With PBEsol ΔSCF on r²SCAN+rVV10 geometries, we obtain for a surface Zn atom (bonded to 4 O; 1.8 Å below the adsorbate-free surface's top heavy atom) beside intact adsorbed RuCp2 on bare amorphous InGaZnO4 (coverage 0.86 per nm²) (remark: its lab check passed, but had no case like this; one small patch, and a learned potential made the glass; its calibration, in a metal, may not carry over; a bond of the surface opens) a Zn 2p3/2 core ionization energy (relative to the vacuum level of the surface with no adsorbate, calibrated using one experimental peak) of 1027.33 eV.

With r²SCAN ΔSCF on r²SCAN+rVV10 geometries, we obtain for a Zn atom (bonded to 2 C, and to O of the surface) of intact adsorbed ZnEt2 on clean MgO(100) (surface coverage 0.71 nm⁻²) (remark: its lab check passed, but had no case like this; its calibration, in a metal, may not carry over) a Zn 2p3/2 core ionization energy (relative to the vacuum level of the surface with no adsorbate, calibrated using one experimental peak) of 1026.21 eV.

Calculations on a surface Zn atom (bonded to 3 S; 0.5 Å below the surface's top heavy atom; one of 6 alike) of bare zinc-blende ZnS(110) with HSE06 ΔSCF on r²SCAN+rVV10 geometries (remark: its lab check passed, but had no case like this; its calibration, in a metal, may not carry over) yield a Zn 2p3/2 ionization potential (IP, relative to vacuum, aligned to one experimental line) of 1027.72 eV.

With HSE06 ΔSCF on r²SCAN+rVV10 geometries, we obtain for a surface Zn atom (bonded to 4 O; 1.3 Å below the adsorbate-free surface's top heavy atom; one of 2 alike) beside the adsorbed product of the step O-H* + AlCl3 → O-AlCl2* + HCl on hydroxylated wurtzite ZnO(0001), with 5.6 bridging OH per nm² (coverage 0.92 per nm²) (remark: its lab check passed, but had no case like this; the slab has an unscreened polarization field; the slab's own field lowers the top's lines by roughly 0.2 eV against the substrate's; its calibration, in a metal, may not carry over; the product may have lower forms) a Zn 2p3/2 core ionization energy (relative to the vacuum level of the surface with no adsorbate, calibrated using one experimental peak) of 1024.55 eV.

With RPBE ΔSCF on r²SCAN+rVV10 geometries, we obtain for a Zn atom (bonded to 2 C, and to 2 Al of the surface) of intact adsorbed ZnMe2 on clean NiAl(110) (surface coverage 1.08 nm⁻²) (remark: its lab check passed, but had no case like this; its calibration, in a metal, may not carry over; at best metastable, as a reacted form is lower) a Zn 2p3/2 core-level binding energy (CLBE, Fermi-level reference, aligned to one measured peak) of 1021.22 eV.

Calculations on a Zn atom (in C2H7HfO3Zn; bonded to 2 O and C) of the adsorbed product of the step Hf-O-H* + ZnEt2 → Hf-O-ZnEt* + C2H6 (earlier: HfCl4 binds at O-H and loses Cl as HCl, then H2O replaces the grafted group's Cl with OH, releasing HCl (three times)) on α-cristobalite SiO2 (101) with silanol number αOH = 4.9 nm⁻² (single silanols) (surface coverage 0.61 nm⁻²) with HSE06 ΔSCF on r²SCAN+rVV10 geometries (remark: its lab check passed, but had no case like this; its calibration, in a metal, may not carry over; the product may have lower forms) yield a Zn 2p3/2 core ionization energy (relative to the vacuum level of the surface with no adsorbate, calibrated using one experimental peak) of 1028.18 eV.

Calculations on a Zn atom (in C2H5Zn; bonded to C, and to Ge of the surface) of reacted ZnEt2 (split into C2H5Zn (on Ge) and C2H5 (on Ge)) on clean Ge(100)-p(2×2) surface with asymmetric dimers (surface coverage 0.78 nm⁻²) with PBEsol ΔSCF on r²SCAN+rVV10 geometries (remark: its lab check passed, but had no case like this; its calibration, in a metal, may not carry over; other products may be lower) yield a Zn 2p3/2 core ionization energy (relative to the vacuum level of the surface with no adsorbate, calibrated using one experimental peak) of 1026.78 eV.

Calculations on a Zn atom (in C2H5Zn; bonded to C, and to 3 Rh of the surface) of the adsorbed product of the step ZnEt2 → ZnEt* + Et* on uncovered (111) face of rhodium (surface coverage 1.01 nm⁻²) with r²SCAN ΔSCF on r²SCAN+rVV10 geometries (remark: its lab check passed, but had no case like this; its calibration, in a metal, may not carry over; the product may have lower forms) yield a Zn 2p3/2 core-level binding energy (CLBE, Fermi-level reference, aligned to one measured peak) of 1020.76 eV.

With PBEsol ΔSCF on r²SCAN+rVV10 geometries, we obtain for a Zn atom (bonded to 2 Cl, and to 2 O of the surface) of intact adsorbed ZnCl2 on surface-hydroxylated (0001) α-Al2O3 (areal density of bridging OH = 15.3 nm⁻²) (surface coverage 0.73 nm⁻²) (remark: its lab check passed, but had no case like this; its calibration, in a metal, may not carry over) a Zn 2p3/2 core ionization energy (relative to the vacuum level of the surface with no adsorbate, calibrated using one experimental peak) of 1026.11 eV.

Calculations on a Zn atom (in CH3Zn; bonded to C, and to 3 Ir of the surface) of reacted ZnMe2 (split into CH3Zn (on Ir) and CH3 (on Ir)) on bare Ir(111) (coverage 0.98 per nm²) with r²SCAN ΔSCF on r²SCAN+rVV10 geometries (remark: its lab check passed, but had no case like this; its calibration, in a metal, may not carry over; other products may be lower) yield a Zn 2p3/2 core-level binding energy (CLBE, Fermi-level reference, aligned to one measured peak) of 1020.74 eV.